Calculated properties

gas-phase dissociation Ge(tBu)Cl3⁻ → GeCl3 + tBu⁻ / ωB97M-V//ωB97X-D3(BJ) (remark: not checked against measurements) / dissociation energy D_0 4.48 eV